{"compound": "amorphous oxide with a metal composition of In:Ga:Zn = 2:1:2", "system": "O atom (bonded to 2 Ga and 1 Zn; 2.78 Å from the defect) at interstitial H (charge -1; as a hydroxyl; nearest metals Zn at 2.3 Å, Ga at 2.5 Å, Ga at 2.5 Å, Zn at 2.6 Å and Zn at 2.8 Å)", "method": "r2SCAN meta-GGA", "remark": "such values missed their lab check; a learned potential made the glass; metals trap two of the electrons, and in HSE06 such forms are almost never as stable as charge +1", "quadrupole coupling C_Q of ¹⁷O [MHz]": 5.25, "field-gradient asymmetry η": 0.40}